Simulation summary

formula, space group, method, result
Ga2Y5Sb, "I4/mcm, #140", DFT-r2SCAN, mean Bader charge (Y) 1.36 e; mean Bader charge (Ga) -2.19 e; mean Bader charge (Sb) -2.13 e
MnMoS4, Cmm2, r2SCAN+rVV10, mean Bader charge (Mn) 1.08 e; mean Bader charge (Mo) 1.40 e; mean Bader charge (S) -0.62 e
C6H5N2Cl, "P-1, #2", r2SCAN+rVV10, mean Bader charge (C) 0.36 e; mean Bader charge (H) 0.24 e; mean Bader charge (N) -1.31 e; mean Bader charge (Cl) -0.75 e
Ca2In5Sn5, P-1, DFT-r2SCAN, mean Bader charge (Ca) 1.37 e; mean Bader charge (In) -0.13 e; mean Bader charge (Sn) -0.42 e
IrBi6O12, "R-3, #148", DFT-r2SCAN, mean Bader charge (Bi) 1.97 e; mean Bader charge (Ir) 2.24 e; mean Bader charge (O) -1.17 e
CrCu2Rb2S4, "P42/mcm, #132", DFT-r2SCAN, mean Bader charge (Rb) 0.82 e; mean Bader charge (Cu) 0.52 e; mean Bader charge (Cr) 1.30 e; mean Bader charge (S) -1.00 e
Al5Au5La2, "Pmmm, #47", DFT-r2SCAN, mean Bader charge (La) 1.58 e; mean Bader charge (Au) -1.72 e; mean Bader charge (Al) 1.09 e
AgGe2SbTe4, "Fmm2, #42", r2SCAN+rVV10, mean Bader charge (Ag) 0.20 e; mean Bader charge (Ge) 0.41 e; mean Bader charge (Sb) 0.54 e; mean Bader charge (Te) -0.39 e
Ir3Co2, "R-3m, #166", DFT-r2SCAN, mean Bader charge (Co) 0.42 e; mean Bader charge (Ir) -0.28 e
Al2Fe15Nd2, "R-3m, #166", DFT-r2SCAN, mean Bader charge (Nd) 1.41 e; mean Bader charge (Fe) -0.31 e; mean Bader charge (Al) 0.89 e
IrCaSb, "Pnma, #62", DFT-r2SCAN, mean Bader charge (Ca) 1.39 e; mean Bader charge (Ir) -1.39 e; mean Bader charge (Sb) 0.00 e
LiMgPtAl, F-43m, DFT-r2SCAN, mean Bader charge (Li) 0.84 e; mean Bader charge (Mg) 1.57 e; mean Bader charge (Pt) -3.72 e; mean Bader charge (Al) 1.32 e